{"compound": "gas-phase reaction RuO4 + SiH(OSiH3)3 → RuO2(OSi(OSiH3)3)(OH)", "system": "second reactant: a molecular model of a hydride; surface modeled: silica", "method": "ωB97X-D3(BJ)", "Hirshfeld charge on the Ru in the first reactant [e]": 1.07, "H-Si distance (reacting bond in the second reactant) [Å]": 1.47, "H-Si Mayer bond order (reacting bond in the second reactant)": 0.97}
{"compound": "rearranged form of fluorinated rutile TiO2(110), with terminal F and bridging F, after replacing 3.5 O per nm² by 2 F each", "system": "removal of one surface atom as TiF4(g), 1.15 nm² cell", "method": "RPBE//r2SCAN+rVV10", "remark": "not checked against measurements; a rebuilt layer, which a real surface needn't reach; an upper bound; sensitive to the slab's thickness", "removal energy (at the easiest site found, with any ligands taken from the surface) [eV]": -0.13}
{"compound": "β-Si3N4(0001) with 6.0 NH2 and 6.0 NH per nm²", "system": "Ta atom (in Cl3H2NTa; bonded to N and 3 Cl, and to N of the surface) of the adsorbed product of the step N-TaCl4* + NH3 → N-TaCl3(NH2)* + HCl (earlier: TaCl5 binds at N-H and loses Cl as HCl), coverage 0.67 per nm²", "method": "r2SCAN on r2SCAN+rVV10 geometries", "remark": "the product may have lower forms", "Bader charge of Ta (ground state) [e]": 2.51, "Bader charge of Ta (with the core hole, counting its charge) [e]": 2.27, "adsorbate's gain of Bader electrons with the core hole (which overstates the charge transfer)": 0.50}
{"compound": "the intermediate in the aqueous cleavage of the Si-Si bond of SiH-Si across the dimer of a nine-atom cage cut from Si(100) and capped with H (a cluster model of silicon) by HF", "system": "3 further explicit waters, etchant at 1 mol/L, direct path with no adduct; at this point: with the bond broken and a new group on the center", "method": "B3LYP-D4/C-PCM", "Si-Si distance (bond to the leaving group) [Å]": 4.968, "Si-F distance (new bond) [Å]": 1.665, "angle between the new bond and the bond to the leaving group [degrees]": 113}